r2SCAN+U predicts that CrIrO4 (space group P2/c) has a DOS at EF of 0.33 per eV per atom.
r2SCAN+rVV10 predicts that the 119Sn Mössbauer spectrum of Cs2BaSn2Se4 (space group C2/m) has a chemical isomer shift of tin relative to SnO2 or CaSnO3 of 2.90 mm/s, a quadrupolar splitting for Sn of 1.03 mm/s, a Sn-site Vzz of -12.3 ×10²¹ V/m² and an EFG asymmetry parameter η at the Sn site of 0.15.
r2SCAN predicts that YHf2ZrN4 (space group Imma) has a color coordinate L* of 94, an a* value of -9, a colour coordinate b* of 30 and a chroma C* of 32.
r2SCAN gives Y4Ru3Ag (space group P4/mmm) an unscreened Drude plasma energy of 4.25 eV, a minimum unscreened ħω_p over polarizations of 4.06 eV, an energy of the lowest plasmon mode of 11.39 eV, a −Re(ε)/Im(ε) at a wavelength of 633 nm of 0.33, a solar absorptance of an opaque sample of 41 % and a daylight transmission at 10 nm thickness of 33 %.
r2SCAN predicts that Mg2Si2As3P (space group C2) has a conduction-band effective mass of 0.36 m₀.
r2SCAN+rVV10 gives Pa2PI2 (space group P-3m1) a magnetisation μ0M of 0.084 T and a spin polarization at EF of -32 %.
r2SCAN+rVV10 predicts that Cs2KPtO2 (space group Pnnm) has an abs(CQ) for K of 9.26 MHz, a highest pure quadrupole resonance frequency of potassium of 4.76 MHz, an O-site Vzz of -7.14 ×10²¹ V/m², an EFG asymmetry parameter η at the O site of 0.23, an abs(CQ) for O of 4.42 MHz and a highest pure quadrupole resonance frequency of oxygen of 1.31 MHz.
r2SCAN predicts that Sc3MgNi (space group P2_1/m) has a Mg-site Vzz of 0.30 ×10²¹ V/m², an EFG asymmetry parameter η at the Mg site of 0.08, an abs(CQ) for Mg of 1.45 MHz, a highest pure quadrupole resonance frequency of magnesium of 0.434 MHz, a Ni-site Vzz of -9.22 ×10²¹ V/m² and an EFG asymmetry parameter η at the Ni site of 0.45.